Crystal & Space group & System & Method & Remark & Result \\
\hline
trigonal InAlPAs & P3m1, no. 156 & in the unit cell of InAlPSb & PBEsol & doubtful: the gap is so narrow that the bands may be crossed or inverted & computed smallest direct gap 0.130 eV \\
Ca3Cd4In2 & C2/m & - & mBEEF & doubtful: it includes the strain energy of another functional's geometry & formation energy -0.5 eV per atom \\